Computed values

crystal & symmetry & theory & result \\
\hline
monoclinic C$_{8}$H$_{10}$N$_{4}$OS$_{2}$ & P2$_{1}$ & r²SCAN + SOC & spin-splitting energy ΔE (VB) 0.00 meV; conduction-band spin splitting Δ$_{c}$ 0.00 meV \\
Pd2CuAs & Fm-3m & r²SCAN & reflection dip wavelength λ$_{dip}$ 650 nm; dip reflectance 37 % \\
Sr2Pd3Ge & R-3m & r²SCAN & B$_{0}$ 84 GPa \\
Y3Au4Zn2 & Amm2 & r²SCAN & 11 component of the elastic stiffness tensor in Voigt notation 115 GPa; 12 component of the elastic stiffness tensor in Voigt notation 85.6 GPa; 13 component of the elastic stiffness tensor in Voigt notation 86.1 GPa; 22 component of the elastic stiffness tensor in Voigt notation 141 GPa; 23 component of the elastic stiffness tensor in Voigt notation 75.7 GPa; 33 component of the elastic stiffness tensor in Voigt notation 138 GPa \\
monoclinic InPdBa & C2/m & r²SCAN & nearest-neighbour Pd–In distance 2.71 angstrom; nearest-neighbour Ba–Pd distance 3.07 angstrom \\
monoclinic Au$_{8}$CuGe$_{2}$ & C2/m & r²SCAN & number of electrons in occupied 4p states per Ge atom 2.9; occupied Ge 4p band center relative to the Fermi level -4.33 eV \\
MoPt2-type VPt2 & Immm & r²SCAN & B$_{0}$ 240 GPa \\
Y5RuSn2 & Pnma & r²SCAN & PDOS(E$_{F}$) of yttrium 4d orbitals per eV per atom of Y 0.81; PDOS(E$_{F}$) of ruthenium 4d orbitals per eV per atom of Ru 0.26; PDOS(E$_{F}$) of tin 5s orbitals per eV per atom of Sn 0.012; PDOS(E$_{F}$) of tin 5p orbitals per eV per atom of Sn 0.23 \\